DFT results

Formula & Symmetry & System & Functional & Remark & Result & experiment \\
\hline
monoclinic Zr$_{2}$NiP & P2$_{1}$/m & - & GGA-PBE & - & volume 16.8 Å³ per atom & - \\
trigonal HfNbCN(11$\bar{2}$0) & P3m1 & 9.3 Å slab & GGA-PBEsol & - & work function 3.87 eV & - \\
hexagonal Na$_{6}$SbBi(11$\bar{2}$0) & P$\bar{6}$m2 & 5.4 Å slab & GGA-PBE & - & mean distance to the nearest neighbour 3.102 Å; distance between the film's outermost nuclei 3.281 Å; shortest distance between two atoms 3.018 Å & - \\
orthorhombic ZrTaIr$_{2}$Si$_{2}$ & Pmn2$_{1}$ & - & GGA-PBEsol & - & lattice constant a 3.854 Å; lattice constant b 6.439 Å; lattice constant c 7.324 Å & - \\
tetragonal In$_{3}$AsP$_{2}$(1 1 0) & P4mm & 5.6 Å slab & GGA-PBE & doubtful & density of states at the Fermi level 0.336 states/eV per atom & - \\
GaAl & R-3m & (10-10) surface, 10.0 Å film & GGA-PBEsol & - & surface energy 0.74 J/m² & - \\
PbSb2O6-type SrSb$_{2}$O$_{6}$ & P$\bar{3}$1m & neutral native strontium interstitial, 27-atom supercell, referenced to the pure elements & MACE-MPA-0+D3(BJ) (machine-learned potential) & - & formation energy -0.43 eV & - \\
alpha-TiO & C2/m & - & DFT-LDA & - & formation energy -2.97 eV per atom & formation enthalpy = -519.61 kJ/mol (s-A (low-temperature), 298 K) \\
NaAlAsI & Fmmm & (110) surface, 11.7 Å film & DFT-LDA & - & calculated band gap 0.56 eV & - \\
GeWO5 & Cm & - & HSE06@PBE & - & calculated band gap 4.02 eV & - \\
orthorhombic Ta$_{2}$NbCN$_{2}$ & Amm2 & - & GGA-PBE & doubtful: the average over energy may be far from the value at the Fermi level itself, and can even change the other way & density of states within about 0.4 eV of the Fermi level 0.238 states/eV per atom & - \\
Mg2SnSiN4 & I-4 & - & PET-MAD-S 1.6 (machine-learned potential) & without LO-TO splitting & highest zone-center phonon frequency 785 cm⁻¹ & - \\